crystal	symmetry	method	volume [Å^3/atom]
InSnSb	R3m	DFT-PBEsol	28.7
Ni2AgSn	Amm2	DFT-r2SCAN	14.6